DFT results

Hf<sub>2</sub>Fe<sub>3</sub>Zn (P6<sub>3</sub>/mmc, hexagonal) was studied in r²SCAN + SOC, where its orbital moments (spins along c, Hf) equals -0.033 μB, its orbital moments (spins along c, Fe) equals 0.045 μB and its orbital moments (spins along a, Hf) equals -0.023 μB.
Within r²SCAN+rVV10 shifted to the HSE06 gap, C15H9F5N2O (P-1) is found to have a Abbe number of 4.2.